First-principles data

With GGA-PBEsol, we obtain for a (001) film of Ti2TaNb8 (about 12 Å thick (on the ordered crystal's own axes), with V for the outermost Nb) a density of states within about 0.2 eV of the Fermi level of 1.550 states/eV per atom, a spin polarisation near the Fermi level of 0.96 % and a largest spin moment on one atom of 1.082 μB.
With r²SCAN, we obtain for RuCo3 in P-3m1 a density of states within about 0.2 eV of the Fermi level of 0.914 states/eV per atom, a spin polarisation near the Fermi level of -42.30 % and a largest spin moment on one atom of 1.913 μB.
Calculations on the (100) surface of Nb-Rh compound NbRh$_{5}$ in Cmmm (7.7 Å thick film) with HSE yield a density of states within about 0.2 eV of the Fermi level of 0.874 states/eV per atom.
Calculations on the (110) surface of Y2ZnAl in Fm-3m (7.5 Å film) with mBEEF (remark: doubtful) yield a density of states within about 0.2 eV of the Fermi level of 0.692 states/eV per atom.
With r²SCAN+rVV10, we obtain for Sn$_{3}$AsTe$_{2}$ in C2/m a density of states within about 0.2 eV of the Fermi level of 0.453 states/eV per atom.
Calculations on the (110) surface of Mn-Rh-Al compound MnRh$_{2}$Al$_{3}$ in P4/mmm (8.3 Å thick film) with HSEsol yield a density of states within about 0.2 eV of the Fermi level of 0.321 states/eV per atom, a spin polarisation near the Fermi level of -12.00 % and a largest spin moment on one atom of 3.835 μB.
Calculations on the (010) surface of Ti2NbMo3 in Amm2 (8.7 Å film) with HISS yield a density of states within about 0.2 eV of the Fermi level of 0.885 states/eV per atom.
Calculations on a (101)-oriented indium bismuthide surface in P4/nmm (6.9 Å thick film) with GGA-PBEsol (remark: doubtful) yield a density of states within about 0.2 eV of the Fermi level of 0.181 states/eV per atom.